Simulation summary

Task: estimate the PBE0-D3(BJ)//ωB97X-D3(BJ) result for the dissociative (e,2e) reaction of gas-phase GeH2(OH) leading to neutral GeH(OH) and the H⁺ ion (remark: not checked against measurements).
Answer: 0 K thermochemical threshold energy 15.45 eV